| crystal | case | method | remark | isotropic hyperfine coupling a_iso of gallium-69 [MHz] | ⁶⁹Ga hyperfine tensor principal component with the smallest absolute value [MHz] | ⁶⁹Ga hyperfine tensor eigenvalue of second-largest magnitude [MHz] | ⁶⁹Ga hyperfine principal value (largest in magnitude) [MHz] |
|---|---|---|---|---|---|---|---|
| a-InGaZnO4 at a low density of 5.24 g/cm³ | Ga atom (neighbours O at 1.82, 1.83, 1.88 and 1.89 Å; nearest metal Zn at 3.16 Å; 4.67 Å from the defect) at an O vacancy (charge +1; the missing O was bonded to 1 Ga and 2 Zn; nearest metals Ga at 1.8 Å, Zn at 2.0 Å, Zn at 2.2 Å, Zn at 3.0 Å and Ga at 3.6 Å) | HSE06 on r2SCAN geometries | not checked against measurements; a learned potential made the glass; this method's Ga and In couplings were 30 to 70% too small in two measured radicals; the isotropic part lacks core polarization; this form is never the stable one in HSE06 | 76.6 | 73.2 | 73.3 | 83.5 |